formula & system & theory & remark & reacting Al-C distance at the transition state [Å] & reacting Al-Ru distance at the transition state [Å] & reacting C-Ru distance at the transition state [Å] \\
\hline
bare Ru(0001) & reaction AlMe3 → AlMe2* + Me* (AlMe3 = trimethylaluminium) at a full inhibitor layer of bis(dimethylamino)dimethylsilane (bound by SiMe2(NMe2)2 → SiC6H17N2* + ½ H2; 1.9 per nm²), less one molecule per cell,, 1.57 nm² cell & r²SCAN+rVV10 & an unconfirmed saddle & 3.72 & 2.64 & 2.30 \\